First-principles data

* KTl2Cu2F7 [I4/mmm]: r2SCAN+U electric field gradient V$_{zz}$ at K -0.106 ×10²¹ V/m², quadrupole asymmetry parameter for potassium 0.00, magnitude of C$_{Q}$(K) 0.155 MHz, position of the highest-frequency peak in the potassium NQR spectrum 0.078 MHz, electric field gradient V$_{zz}$ at Tl -0.23 ×10²¹ V/m², quadrupole asymmetry parameter for thallium 0.00